{"formula": "Ba₄IrO₆ (barium iridium oxide)", "sg": "R3̄c", "xc": "DFT (r2SCAN)", "energy of formation [eV/atom]": -2.38}
{"formula": "LiAgF4", "sg": "I4/mcm", "xc": "DFT (r2SCAN)", "energy of formation [eV/atom]": -1.87}
{"formula": "CaY₄AgAlBi", "sg": "P2₁/m", "xc": "DFT (r2SCAN)", "energy of formation [eV/atom]": -0.47}
{"formula": "Ag₁₁V₁₂O₃₆ (silver vanadium oxide)", "sg": "Cm", "xc": "DFT (r2SCAN)", "energy of formation [eV/atom]": -1.87}
{"formula": "Nb₃V₇O₂₀ (niobium vanadium oxide)", "sg": "Cm", "xc": "DFT (r2SCAN)", "energy of formation [eV/atom]": -2.76}
{"formula": "Ir₂Te₃Se₃", "sg": "Pmn2₁", "case": "no spin", "xc": "r2SCAN+rVV10", "energy of formation [eV/atom]": -0.32}
{"formula": "K₂MnPt₉Si₅ (potassium manganese platinum silicide)", "sg": "C2", "xc": "DFT-PBEsol", "energy of formation [eV/atom]": -0.55}
{"formula": "CoBO₃", "sg": "R3̄c", "xc": "r2SCAN+U", "energy of formation [eV/atom]": -1.88}
{"formula": "BeRh₂O₄ (beryllium rhodium oxide)", "sg": "Pnma", "xc": "hybrid DFT (HSE06)", "energy of formation [eV/atom]": -1.50}
{"formula": "K₂₄Ir₈O₃₃ (potassium iridium oxide)", "sg": "Cmm2", "xc": "DFT (r2SCAN)", "energy of formation [eV/atom]": -1.37}
{"formula": "CsPd₉Sb₄ (cesium palladium antimonide)", "sg": "I4/mcm", "case": "no spin", "xc": "DFT (r2SCAN)", "energy of formation [eV/atom]": -0.37}
{"formula": "TlIn4O5(OH)Cl4", "sg": "Cmc21", "xc": "optB86b-vdW", "energy of formation [eV/atom]": -1.38}